DFT results

compound	functional	result
tetragonal XeIF7 (112) with a hexagonal V2AlC (0001) overlayer	r2SCAN+rVV10	minimum interfacial distance 2.02 angstrom; interface dipole (ID) -1.67 eV
cubic ZnSe (110) with an orthorhombic PtSi (101) overlayer	r2SCAN+rVV10	minimum interfacial distance 2.50 angstrom; interface dipole (ID) -0.01 eV
cubic Sr3BiN (110) with a hexagonal Hf (10-10) overlayer	r2SCAN+rVV10	minimum interfacial distance 3.21 angstrom; interface dipole (ID) 2.20 eV
rhombohedral NaInS2 (10-14) with a cubic Rh (110) overlayer	r2SCAN+rVV10	minimum interfacial distance 2.31 angstrom; interface dipole (ID) 0.76 eV
cubic AlP (110) with a tetragonal Zr3Si (110) overlayer	r2SCAN+rVV10	minimum interfacial distance 2.50 angstrom; interface dipole (ID) -0.89 eV
cubic Mg2Si (111) with a cubic Pd (110) overlayer	r2SCAN+rVV10	minimum interfacial distance 2.33 angstrom; interface dipole (ID) 1.68 eV
rhombohedral Ge4As2Te7 (0001) with a cubic Co2FeAl (111) overlayer	r2SCAN+rVV10	minimum interfacial distance 2.58 angstrom; interface dipole (ID) -0.14 eV
tetragonal PdS (001) with an orthorhombic AuSn4 (010) overlayer	r2SCAN+rVV10	minimum interfacial distance 2.51 angstrom; interface dipole (ID) -0.95 eV
orthorhombic AlTaO4 (010) with a cubic ZrN (100) overlayer	r2SCAN+rVV10	minimum interfacial distance 2.09 angstrom; interface dipole (ID) -0.86 eV
trigonal Ba5Nb4O15 (0001) with a hexagonal Sr (0001) overlayer	r2SCAN+rVV10	minimum interfacial distance 2.28 angstrom; interface dipole (ID) 0.37 eV
orthorhombic AgCd2GaS4 (110) with a trigonal TiSe2 (0001) overlayer	r2SCAN+rVV10	minimum interfacial distance 3.17 angstrom; interface dipole (ID) -0.05 eV
orthorhombic SrY2O4 (001) with a cubic Mo3Ga (110) overlayer	r2SCAN+rVV10	minimum interfacial distance 1.97 angstrom; interface dipole (ID) 1.93 eV
hexagonal Ti3Se4 (10-10) with a cubic PtAl (110) overlayer	r2SCAN+rVV10	minimum interfacial distance 2.48 angstrom; contact potential difference Φ(PtAl) − Φ(Ti3Se4) 1.09 eV
C2/m TaSb2(10-1) on F-43m GaP(100)	r2SCAN+rVV10	minimum interfacial distance 2.44 angstrom; interface dipole (ID) -0.99 eV
rhombohedral BaSnF6 (11-20) with a monoclinic MoTe2 (001) overlayer	r2SCAN+rVV10	minimum interfacial distance 3.04 angstrom; interface dipole (ID) -0.14 eV
cubic CsH (100) with a hexagonal Cr2AlC (0001) overlayer	r2SCAN+rVV10	minimum interfacial distance 1.64 angstrom